When V_Ba^{×} in BaYZn3GaO7 [#186] (Ba-rich) is calculated with r2SCAN meta-GGA (remark: Another defect let the crystal relax to a form that is 5 meV per atom lower, so the crystal is unstable at 0 K, and these numbers are for the undistorted form), the defect formation enthalpy ΔHf is 8.03 eV. We ran r²SCAN+U on the (10-11) face of Ba2MnB6O12 [#148] (O termination above O) and found that its E_surf is 0.59 J/m2. We ran r2SCAN meta-GGA on a single lanthanum impurity atom in Zr2Co2In [#127] (remark: it replaces Zr) and found that its solution energy referenced to the solute chemical potential at saturation is 1.86 eV and its solute misfit volume is 10.9 Å³ per solute atom. When the (001) surface of LaNiO2 [P4/mmm] (ending in half a plane of NiO2 over La) is calculated with r2SCAN meta-GGA, the magnetic moment within the atomic spheres of the uppermost Ni atoms is 0.83 μB. We ran r2SCAN meta-GGA on the (110) face of LaPtZn3 [#63] (Zn termination above La) and found that its WF is 3.49 eV. We ran r2SCAN meta-GGA on diffusion of interstitial helium in polar orthorhombic HfO2 (q=0) (remark: this method missed its lab check) and found that its activation energy for migration along [0 0 1] is 1.42 eV. When the (210) face of changchengite (BiIrS) (Ir termination above Bi2S2) is calculated with r2SCAN meta-GGA, the Ir surface-atom displacement along the outward normal, referenced to the slab center is -1.32 Å. When Fe on Ce's site in ceria (CeO2) [Fm-3m] (in the growth that favours it most) is calculated with r²SCAN with HSE06 band edges (remark: further charges may be stable), the defect formation energy of the -2 charge state for EF at the valence band edge is 7.47 eV and the defect formation energy of the -4 charge state for EF at the valence band edge is 15.16 eV. When the (111) face of Mg2RhPt [#225] (a half layer of Rh termination above Mg) is calculated with r2SCAN meta-GGA, the WF is 4.11 eV. When V_O^{×} in SrRu2O8 [#148] (Wyckoff position 18f (0.06, 0.26, 0.61), in the O-rich limit) is calculated with r2SCAN meta-GGA, the defect formation enthalpy ΔHf is 0.91 eV. When the (0001) face of Zr5Sn3P [#193] (ZrP (out of Zr2P) termination above Zr3Sn3 and, on the other side, Zr (out of Zr2P) termination above Zr3Sn3) is calculated with r2SCAN meta-GGA, the avg. surface energy γs is 1.65 J/m2 and the mean surface stress (fxx + fyy)/2 (tension positive) is 1.2 N/m. When the (010) face of Sc5S7 [#12] (Sc5S7 termination above Sc5S7) is calculated with r2SCAN meta-GGA, the E_surf is 1.15 J/m2.